An Os substitutional on Ga in wurtzite GaN (charge 0, spin 1/2, about Cs symmetry, nucleus: Ga with 4 N at 1.93 to 1.95 Å, 3.13 Å from the atom with the most spin, mean of 2 alike) was studied in PBEsol on HSE06 geometries (remark: the sign means little, as η is near 1), where its e²qQ/h for ⁶⁹Ga equals -6.35 MHz.
Within PBEsol on HSE06 geometries, a Ga substitutional on Mg neighboring a Mg vacancy in rock-salt MgO (charge +1, spin 1, about C2v symmetry, nucleus: Ga with 6 O at 1.97 to 2.10 Å, part of the defect, 3.57 Å from the atom with the most spin) is found to have an e²qQ/h for ⁶⁹Ga of -6.91 MHz and a site spin magnetisation (Voronoi-cell integration) of -0.001 electrons.
A Mo substitutional on Ga in monoclinic Ga2O3 (charge +1, spin 1, on the Ga site with 6 O at a mean 2.00 Å, about C1 symmetry, nucleus: Ga with 4 O at 1.82 to 1.87 Å, 3.4 Å from the atom with the most spin) was studied in PBEsol on HSE06 geometries (remark: the sign means little, as η is near 1), where its e²qQ/h for ⁶⁹Ga equals -22.2 MHz.
N on O's site next to a vacancy of In in InGaZnO4 (P2/m) (Ga and Zn ordered in rows, charge -1, spin 1/2, on the In site with 6 O at a mean 2.19 Å and the O site with 1 Ga and 3 In at a mean 2.15 Å, about C1 symmetry, nucleus: Ga with 4 O at 1.83 to 2.09 Å and 1 N at 2.00 Å, 2.0 Å from the atom with the most spin) was studied in PBEsol on HSE06 geometries (remark: this charge is never the stable one), where its e²qQ/h for ⁶⁹Ga equals -21.3 MHz and its site spin magnetisation (Voronoi-cell integration) equals 0.003 electrons.